Calculated properties

DFT (LDA) predicts that La4S4TeSe [C2/m] has an E_f of -2.05 eV/atom.